HSE06-D3(BJ)//r2SCAN+rVV10 with a CCSD(T) cluster correction run on amorphous SiO2 with 1.4 free OH per nm², etch step (*O)Si(OH)3 + H2O(g) + H2O(g) → *OH + H2O(g) + Si(OH)4(g) (H2O breaking the last Si-O back bond, with a second H2O as the proton's relay; once the site has reacted with 2 H2O), at the Si that starts bonded to O at 1.62, O at 1.62, O at 1.63 and O at 1.64 Å, whose 1.64 Å bond breaks, 1.45 nm² cell (remark: not checked against measurements; one patch of a glass that a learned potential made; one site of one small amorphous model; the surface is metastable, as it has a lower form) finished: co-adsorption energy of both molecules before reaction (negative if bound) = -1.11 eV, reaction energy (from the separated reactants to the separated products) = 0.96 eV, reaction energy (from the separated reactants to the adsorbed products, before desorption) = -0.67 eV, desorption energy of both gaseous products = 1.63 eV
HSE06-D3(BJ)//r2SCAN+rVV10 with a ωB97M-V cluster correction run on NH₂/NH-terminated β-Si₃N₄(0001) (6.0 NH₂/nm², 6.0 NH/nm²), etch step (*N)HfF3 + HF(g) + H2O(g) → *NH + HfF4(g) + H2O(g) (HF breaking the last Hf-N back bond, with H2O as the proton's relay; once the site has reacted with 2 HF; Hf in place of the reacting Si atom; the site also has a dative bond to *NH2), 1.50 nm² surface cell (remark: not checked against measurements) finished: co-adsorption energy of both molecules before reaction (negative if bound) = -1.44 eV, reaction energy (from the separated reactants to the separated products) = 0.70 eV, reaction energy (from the separated reactants to the adsorbed products, before desorption) = -2.03 eV, desorption energy of both gaseous products = 2.74 eV